Q: What does r2SCAN give for rhombohedral Sc₃Mg₂Zr₂Nb₄Al₉ (R3m, rhombohedral)?
A: The bulk modulus is 111 GPa.